First-principles data

r2SCAN+rVV10 gives Ga11Cd3Ag3Te20 (R3, No. 146) an elastic shear modulus of 17 GPa and an E-modulus of 44 GPa.

r2SCAN meta-GGA gives aluminum monoxycarbide (Pna21, No. 33) an elastic shear modulus of 92 GPa and an E-modulus of 233 GPa.

r2SCAN meta-GGA predicts that ScTeS (P-1) has an elastic shear modulus of 18 GPa and an E-modulus of 41 GPa.

r2SCAN meta-GGA predicts that B22P3Se4 (P-3m1, No. 164) has an elastic shear modulus of 46 GPa and an E-modulus of 112 GPa.

r2SCAN meta-GGA predicts that AlCa3N (Pm-3m, No. 221) has an elastic shear modulus of 39 GPa and an E-modulus of 95 GPa.

DFT (PBEsol) gives BaZn2Ga2 (I4/mmm) an elastic shear modulus of 35 GPa and an E-modulus of 88 GPa.

r2SCAN+rVV10 gives Rb3KTe4 (Pbam) an elastic shear modulus of 11 GPa and an E-modulus of 26 GPa.

r2SCAN meta-GGA gives Zr6Ti2Re (C2/m) an elastic shear modulus of 47 GPa and an E-modulus of 122 GPa.

r2SCAN+D4 predicts that antimony phosphide (Cmc21, No. 36) has an elastic shear modulus of 19 GPa and an E-modulus of 46 GPa.

r2SCAN meta-GGA gives BePtZr (Pnma, No. 62) an elastic shear modulus of 72 GPa and an E-modulus of 189 GPa.

r2SCAN meta-GGA gives CoTiLiSi (F-43m, No. 216) an elastic shear modulus of 116 GPa and an E-modulus of 280 GPa.

r2SCAN meta-GGA gives NdAg2Ge2 (I4/mmm) an elastic shear modulus of 48 GPa and an E-modulus of 122 GPa.

r2SCAN meta-GGA gives AlSiO2N (Cc, No. 9) an elastic shear modulus of 66 GPa and an E-modulus of 167 GPa.

r2SCAN meta-GGA gives Nb2Ti4GaScO16 (P2, No. 3) an elastic shear modulus of 81 GPa and an E-modulus of 216 GPa.

r2SCAN meta-GGA predicts that TlCuS (P4/nmm) has an elastic shear modulus of 10 GPa and an E-modulus of 27 GPa.

r2SCAN+U predicts that Zn2NiO4 (P4122) has an elastic shear modulus of 71 GPa and an E-modulus of 188 GPa.

r2SCAN meta-GGA gives GaZn2Ni2 (P-3m1, No. 164) an elastic shear modulus of 48 GPa and an E-modulus of 128 GPa.

r2SCAN+rVV10 gives SnCdRbCsTe4 (P-42c, No. 112) an elastic shear modulus of 12 GPa and an E-modulus of 29 GPa.

r2SCAN meta-GGA gives ScAsS (P-3m1, No. 164) an elastic shear modulus of 15 GPa and an E-modulus of 37 GPa.

r2SCAN meta-GGA predicts that CoBe3S4 (Pmn21, No. 31) has an elastic shear modulus of 55 GPa and an E-modulus of 137 GPa.

r2SCAN meta-GGA predicts that Sn2Ir3Ge (P-62m, No. 189) has an elastic shear modulus of 84 GPa and an E-modulus of 219 GPa.

r2SCAN meta-GGA predicts that Si2O7 (R-3m, No. 166) has an elastic shear modulus of 25 GPa and an E-modulus of 66 GPa.

r2SCAN meta-GGA predicts that OsRuReB6 (Pmn21, No. 31) has an elastic shear modulus of 220 GPa and an E-modulus of 535 GPa.

DFT (PBEsol) gives Ta2CuC (P63/mmc) an elastic shear modulus of 79 GPa and an E-modulus of 211 GPa.